DFT results

Task: estimate the DFT-r2SCAN result for cubic CrMo (Fd-3m).
Answer: longitudinal sound speed in the polycrystalline material 6.904 km s⁻¹, polycrystalline transverse sound velocity 3.686 km s⁻¹ and elastic Debye temperature θ<sub>D</sub> 513.9 K

Q: What does DFT-PBEsol give for In4SbP3 (P-43m)?
A: The longitudinal sound speed in the polycrystalline material is 4.307 km s⁻¹, the polycrystalline transverse sound velocity is 2.304 km s⁻¹ and the elastic Debye temperature θ<sub>D</sub> is 253.7 K.

Task: estimate the DFT-PBEsol result for tetragonal CuSc<sub>2</sub>InN (P4/mmm).
Answer: longitudinal sound speed in the polycrystalline material 5.909 km s⁻¹, polycrystalline transverse sound velocity 3.384 km s⁻¹ and elastic Debye temperature θ<sub>D</sub> 447.7 K

Task: estimate the DFT-PBEsol result for Cs2Be2Br5Cl (Cm).
Answer: longitudinal sound speed in the polycrystalline material 2.003 km s⁻¹, polycrystalline transverse sound velocity 1.065 km s⁻¹ and elastic Debye temperature θ<sub>D</sub> 111.5 K

Task: estimate the DFT-PBEsol result for orthorhombic Cu<sub>4</sub>Si (Cmmm).
Answer: longitudinal sound speed in the polycrystalline material 5.181 km s⁻¹, polycrystalline transverse sound velocity 2.378 km s⁻¹ and elastic Debye temperature θ<sub>D</sub> 342.2 K

Task: estimate the DFT-PBEsol result for orthorhombic Ta<sub>4</sub>PdPt<sub>5</sub> (Amm2).
Answer: longitudinal sound speed in the polycrystalline material 4.610 km s⁻¹, polycrystalline transverse sound velocity 2.423 km s⁻¹ and elastic Debye temperature θ<sub>D</sub> 322.1 K

Q: What does DFT-PBEsol give for orthorhombic CsNaMg<sub>2</sub>SbAs (Imm2)?
A: The longitudinal sound speed in the polycrystalline material is 2.993 km s⁻¹, the polycrystalline transverse sound velocity is 1.640 km s⁻¹ and the elastic Debye temperature θ<sub>D</sub> is 173.2 K.

Task: estimate the DFT (LDA) result for orthorhombic Al<sub>3</sub>P<sub>2</sub>As (Pmn2<sub>1</sub>).
Answer: longitudinal sound speed in the polycrystalline material 7.091 km s⁻¹, polycrystalline transverse sound velocity 3.952 km s⁻¹ and elastic Debye temperature θ<sub>D</sub> 476.3 K

Q: What does PET-OMat-S (machine-learned potential) give for cubic YZrAl<sub>4</sub> (F-43m)?
A: The longitudinal sound speed in the polycrystalline material is 6.835 km s⁻¹, the polycrystalline transverse sound velocity is 4.283 km s⁻¹ and the elastic Debye temperature θ<sub>D</sub> is 526.4 K.

Task: estimate the PET-OMAD-S (machine-learned potential) result for cubic NbRuCuAl (F-43m).
Answer: longitudinal sound speed in the polycrystalline material 5.151 km s⁻¹, polycrystalline transverse sound velocity 1.917 km s⁻¹ and elastic Debye temperature θ<sub>D</sub> 267.4 K

Task: estimate the DFT-r2SCAN result for cubic Rb<sub>4</sub>H<sub>3</sub>Cl (Pm-3m).
Answer: longitudinal sound speed in the polycrystalline material 3.147 km s⁻¹, polycrystalline transverse sound velocity 1.832 km s⁻¹ and elastic Debye temperature θ<sub>D</sub> 192.5 K

Q: What does PET-OMAD-S (machine-learned potential) give for cubic HfAuGa (F-43m)?
A: The longitudinal sound speed in the polycrystalline material is 4.070 km s⁻¹, the polycrystalline transverse sound velocity is 2.081 km s⁻¹ and the elastic Debye temperature θ<sub>D</sub> is 256.6 K.